First-principles data

FeVO4·H2O (space group P-1), (010) surface, ending in H (out of OH) over O, H, O (out of OH) and Fe, from the bulk band edges by HSE06 → electron affinity (EA) 4.10 eV
hexagonal Na2Se2 (space group P63/mmc, hexagonal), (10-11) face, terminated by half a plane of Na, with Na and Se beneath, from the bulk band edges by r2SCAN+rVV10 → electron affinity (EA) 2.61 eV
half-Heusler RhTiSb, (111) face, Ti-terminated, with Rh beneath, from the bulk band edges by HSE06 → electron affinity (EA) 2.73 eV
CaWF5 (space group C2/c), (11-1) surface, ending in half a plane of W over 2 F, from the bulk band edges by r2SCAN+U → electron affinity (EA) 2.20 eV